Simulation summary

crystal	symmetry	system	method	remark	vacuum work function [eV]
NiCu	I41/amd	(001) surface, 15.7 Å film	AM05	-	4.75
(001) RhAsP surface	#14	8.2 Å film	r2SCAN	-	5.02
(100) BaMnIrAs2 surface	#119	3.9 Å film	r2SCAN	not the ground state	3.95
MoRuGe4	P21/m	(100) surface, 6.3 Å film	PBEsol	-	4.61
IrB	P4/nmm	(100) surface, 17.1 Å film	HISS	-	5.01
(110) ordered Hf0.5Ti1.5CN surface	#99	8.7 Å film	HSE06	doubtful	3.19
(100) CoPd5 surface	#65	5.7 Å film	PBEsol	-	5.07
(001) PdPS surface	#198	8.7 Å film	r2SCAN	-	5.31
(001) CaIn3Bi2 surface	#15	4.5 Å film	PBEsol	-	4.31
(001) Ta2Ru surface	#139	9.7 Å film	r2SCAN	-	4.26
PtNi2Si4	R-3m	(11-20) surface, 9.2 Å film	PBEsol	-	4.95
(11-20) CoNi surface	#187	4.9 Å film	BEEF-vdW	-	4.64
AgSbGa2S5	-	Sn substituting for Sb in a sheet, 1 in 4	HSE06	doubtful	4.36
(010) SrLa5Au6 surface	#65	7.9 Å film	r2SCAN	-	2.84
(101) TiPtAu surface	#129	9.3 Å film	TM	-	4.91
(11-20) CoCuSn2 surface	#187	8.0 Å film	HSE06	doubtful	4.59
(010) VNiGe surface	#11	12.1 Å film	PBEsol	-	4.73
SrZnSb2	Pnma	(001) surface, 11.0 Å film	HSE06	doubtful	4.00
V2CS2	#164	2D sheet, 1 layer	r2SCAN	-	5.60
(100) Zr4NiS8 surface	#12	8.4 Å film	r2SCAN	-	4.01
Sc2Ni6Si	-	(100) thin film, about 8 Å thick (on the ordered crystal's own axes)	vdW-DF-cx	-	3.61
Ba2Pt6GeAs	R-3m	(11-20) surface, 6.7 Å film	HSEsol	-	4.43
(110) Ti3Fe4Ga surface	#123	6.2 Å film	SOGGA	doubtful	4.59
(100) HfMoO4 surface	#65	13.4 Å film	PBEsol	-	4.93
(100) Ti3B4 surface	#71	6.0 Å film	PBEsol	-	4.06
(101) Ti5TaIn4 surface	#123	11.7 Å film	HISS	-	3.74
SrYZn2Ga2	P-3m1	(11-20) surface, 8.9 Å film	PBEsol	-	3.56
(11-20) La3P2 surface	#166	4.1 Å film	r2SCAN	-	2.25
LiYbPb	-	(11-20) film, about 10 Å thick	r2SCAN	-	3.49
(11-20) ZrInSeS surface	#160	5.4 Å film	HSE06	-	4.12
(10-10) Pd2Ag7 surface	#162	8.5 Å film	HSE06	-	4.06
(100) WPt3 surface	#59	9.1 Å film	r2SCAN	-	5.37